Q: What does r²SCAN give for a sheet of TlI (thallium iodide) (isotropic in-plane strain of +0.5%)?
A: The minimum optical phonon frequency ω<sub>min</sub> at the Γ point (imaginary modes negative) is 20.36 cm^-1.

Q: What does GGA-PBEsol give for AlGa<sub>4</sub>As<sub>5</sub> (aluminum gallium arsenide) (I-4)?
A: The minimum optical phonon frequency ω<sub>min</sub> at the Γ point (imaginary modes negative) is 86.81 cm^-1.

Task: estimate the MACE-MPA-0 (machine-learned potential) result for O<sub>3</sub>SiSn (R32).
Answer: minimum optical phonon frequency ω<sub>min</sub> at the Γ point (imaginary modes negative) -65.08 cm^-1

Q: What does DFT-LDA give for GeSi<sub>2</sub>Sn (P-4m2) (biaxial ε<sub>∥</sub> = +1.2%, (001) plane)?
A: The minimum optical phonon frequency ω<sub>min</sub> at the Γ point (imaginary modes negative) is 73.03 cm^-1.

Q: What does MACE-MPA-0 (machine-learned potential) give for TiNiAl2 (Fm-3m)?
A: The minimum optical phonon frequency ω<sub>min</sub> at the Γ point (imaginary modes negative) is 151.1 cm^-1.

Task: estimate the SevenNet-l3i5 (machine-learned potential) result for the Pt-Ir-Cu compound PtIrCu<sub>2</sub> (R3m).
Answer: minimum optical phonon frequency ω<sub>min</sub> at the Γ point (imaginary modes negative) 59.73 cm^-1

Task: estimate the PET-OMat-S (machine-learned potential) result for the Au-Cu compound Au<sub>3</sub>Cu (Pm-3m) (biaxial ε<sub>∥</sub> = +0.5%, (001) plane).
Answer: minimum optical phonon frequency ω<sub>min</sub> at the Γ point (imaginary modes negative) 74.54 cm^-1

Task: estimate the PET-OMat-S (machine-learned potential) result for the In-Au compound In<sub>3</sub>Au (Fm-3m).
Answer: minimum optical phonon frequency ω<sub>min</sub> at the Γ point (imaginary modes negative) 13.22 cm^-1

Q: What does PBE+D3(BJ) give for alpha-HgI<sub>2</sub> (biaxial ε<sub>∥</sub> = +2.4%, (001) plane)?
A: The minimum optical phonon frequency ω<sub>min</sub> at the Γ point (imaginary modes negative) is 15.52 cm^-1.

Q: What does WC give for the Co-Cu-Sn compound CoCuSn<sub>2</sub> (Pnnm)?
A: The minimum optical phonon frequency ω<sub>min</sub> at the Γ point (imaginary modes negative) is 68.37 cm^-1.

Task: estimate the PET-OMat-S (machine-learned potential) result for SrCoNO₂ (P4/mmm).
Answer: minimum optical phonon frequency ω<sub>min</sub> at the Γ point (imaginary modes negative) -130.4 cm^-1

Task: estimate the DFT-LDA result for a sheet of Sb<sub>2</sub>Te<sub>3</sub> (isotropic in-plane strain of -0.5%).
Answer: minimum optical phonon frequency ω<sub>min</sub> at the Γ point (imaginary modes negative) 49.11 cm^-1